Calculated properties

Calculations on an O atom (bonded to 1 In and 2 Ga; to 2 Ga without the defect; 2.57 Å from the defect) at an O vacancy holding one H (charge -1; as H on metal; the missing O was bonded to 2 In and 1 Ga; nearest metals In at 1.4 Å, In at 1.8 Å, Ga at 2.3 Å, Zn at 3.4 Å and Zn at 3.4 Å) in non-crystalline In–Ga–Zn oxide with [In]:[Ga]:[Zn] = 1:3:2 with LAK on r2SCAN geometries (remark: such values missed their lab check; a learned potential made the glass; metals trap two of the electrons, and in HSE06 such forms are almost never as stable as charge +1) yield a ¹⁷O C_Q of 4.10 MHz.

With r2SCAN-D4//PBE0-D3(BJ), we obtain for the gas-phase reaction P(NEtMe)3 → P(NHMe)(NEtMe)2 + C2H4 (remark: not checked against measurements) a single-step enthalpy barrier at 298 K of 261.7 kJ mol⁻¹.